TlCrSnS4 in Pm / r2SCAN+rVV10 / highest magnetic moment on any atom: 2.75 Bohr magnetons / saturation magnetisation μ_0M_s: 0.00 T / lowest energy among non-FM spin configurations, referenced to FM: -20 meV per magnetic atom
LaTaN3 in C2/m, temperature: 300, grain: 20 / r²SCAN / lattice thermal conductivity along [001] at room temperature obtained by solving the BTE with r2SCAN force constants: 7.85 W/m·K
CaSc2O4 (calcium scandium oxide) in Cmce / HSE / calculated Eg (direct): 4.99 eV / mass density: 3.19 g/cc / decomposition energy ΔEd (compound minus competing phases): 216 meV/atom [experiment: CaSc2O4 (Pnma): density 3.89 g/cm³]
orthorhombic distrontium germanide / perturbation theory (r2SCAN) / ε∞ used in AMSET: 12.8
Ti4TaC4 in I4/m / r²SCAN / magnetic moment: 0.00 μB per atom
Zr3SnO8 in P2, temperature: 300, mass of: Zr, mass: 47.9 / Boltzmann equation in r2SCAN, with Zr's mass set to 47.9 / directionally averaged κL at room temperature from the r2SCAN phonon BTE with one element's mass altered: 7.92 W/m·K / lattice thermal conductivity along the most conductive direction at room temperature (BTE, r2SCAN, atomic mass of one element changed): 9.20 W/m·K / lowest directional κL at room temperature (r2SCAN, phonon BTE, mass of one element altered): 6.07 W/m·K / ratio of κph along the most conductive direction to that along the least conductive at room temperature with one element assigned a different mass (Boltzmann transport, r²SCAN meta-GGA): 1.52 / isotopically pure average lattice thermal conductivity at room temperature (r2SCAN, BTE, one element's mass changed): 7.98 W/m·K / mean phonon Γ/ω at room temperature (r2SCAN BTE, atomic mass of one species altered): 1.64 %
La2Co2Ge2N in C2/m / r²SCAN / V/N: 18.2 Å³ per atom
WRu3 in P-6m2 / r2SCAN+rVV10 / ΔEf: 0.08 eV atom⁻¹
Y2VO5 in C2/c / HSE / phonon mean-free-path at a normalised accumulated thermal conductivity of 0.5 at room temperature (Peierls–Boltzmann equation, HSE06): 19.2 nm / HSE06-BTE ratio of four-phonon to total scattering for heat-conducting modes at room temperature: 6.1 %
GaSn2Bi in I-42d / r2SCAN+rVV10 / ΔEf: 0.05 eV atom⁻¹
Mg2Ge3O8 in C2/m / HSE / calculated bandgap: 3.49 eV
SrGaTaO5 in C2/c / r²SCAN / V/N: 13.6 Å³ per atom
ferroelectric lead bismuth niobate, gap: HSE06, wavelength: 248, thickness: 500 / r2SCAN with independent particles and HSE06's gap, where absorption reaches 1 per μm (remark: by direct transitions alone, 0.68 eV above the indirect gap) / photon energy at α = 1 × 10⁴ cm⁻¹: 4.35 eV
Ca2BiF in Cmcm, (130) surface plane / r²SCAN / valence band maximum below the vacuum level: 4.10 eV
ordered W0.25Mo0.75 in Ibam / Meep, on r2SCAN / dense-line contrast of the mask: 90.9 % / mask's best-focus shift between two pitches: 13.0 nm
Ca2Nb2O7 in P-31m / r²SCAN / bulk modulus B: 70 GPa